First-principles data

| Compound | Symmetry | Theory | Elastic shear modulus [GPa] | Young's modulus [GPa] |
|---|---|---|---|---|
| orthorhombic NbPd | No. 62 | r2SCAN meta-GGA | 69 | 184 |